Calculations on Cd5ZnSSe5 (space group R3) with DFT-PBEsol yield a K_0 of 55 GPa.